Calculated properties

Compound & Symmetry & System & Method & Result \\
\hline
ZrRh$_{2}$Cu & P4/mmm, No. 123 & - & r2SCAN meta-GGA & density of states within about 0.2 eV of the Fermi level 0.821 states/eV per atom; mean Fermi velocity 3.107 10⁵ m/s \\
Mn2CoMoO6 & R3 & - & DFT (PBEsol) & density of states within about 0.2 eV of the Fermi level 0.306 states/eV per atom; spin polarisation near the Fermi level -75.27 %; shear modulus (Hill average) 60.02 GPa; Young's modulus (Hill average) 166.2 GPa; elastic constant C11 285.6 GPa; elastic constant C12 185.3 GPa \\
Zn$_{3}$InO$_{4}$ & I$\bar{4}$2m, No. 121 & - & r2SCAN+rVV10 & density of states within about 0.2 eV of the Fermi level 0.131 states/eV per atom \\
Cs2AuCdI & P4/nmm & at 2 GPa & r2SCAN meta-GGA & density of states within about 0.2 eV of the Fermi level 0.250 states/eV per atom \\
Sr$_{2}$ZnSi & Amm2, No. 38 & - & DFT (PBEsol) & density of states within about 0.2 eV of the Fermi level 0.627 states/eV per atom; mean Fermi velocity 2.336 10⁵ m/s; shear modulus (Hill average) 22.51 GPa; Young's modulus (Hill average) 55.60 GPa; Drude plasma energy (mean over directions) 1.890 eV; resistivity times mean free path, ρλ (mean over directions) 34.77 10⁻¹⁶ Ω m² \\
Heusler Ni$_{2}$CuSb & - & - & DFT (PBEsol) & density of states within about 0.2 eV of the Fermi level 0.499 states/eV per atom; mean Fermi velocity 6.298 10⁵ m/s; Drude plasma energy (mean over directions) 6.544 eV; resistivity times mean free path, ρλ (mean over directions) 7.518 10⁻¹⁶ Ω m² \\
Ta$_{3}$V & P2/m, No. 10 & - & rMS-RPBEl & density of states within about 0.2 eV of the Fermi level 1.498 states/eV per atom; mean Fermi velocity 3.632 10⁵ m/s \\
TaMnTe$_{4}$ & P2/m, No. 10 & - & DFT-LDA & density of states within about 0.2 eV of the Fermi level 0.669 states/eV per atom; spin polarisation near the Fermi level 1.83 %; largest spin moment on one atom 3.244 μB \\